Computed values

Pd at the (21-31) twin boundary in hcp Ru, one solute atom per 0.93 nm² / DFT (PBEsol) (remark: the same calculation in r2SCAN missed its lab check) / segregation energy at the most stable site, relative to a substitutional site in bulk Ru (negative = favorable segregation): -0.50 eV